Calculated properties

[r2SCAN0] tetragonal Rb₃ReO₅ in P-42₁m: calculated VBM–CBM gap = 5.0 eV
[HSE] trigonal Ge₂Si₂BrCl in P-3m1: calculated VBM–CBM gap = 1.3 eV